{"formula": "Bi1 Ca4 Cl2 P1", "sg": "P2/m", "xc": "DFT (LDA)", "formation energy from the elements [eV/atom]": -1.70}
{"formula": "Ge1 In1 O7 Si1 Y1", "sg": "P1", "xc": "DFT (LDA)", "remark": "doubtful: it includes the strain energy of another functional's geometry", "YInGe2O7–YInSi2O7 mixing energy (C2 endmembers as reference) [meV per atom]": 6.362}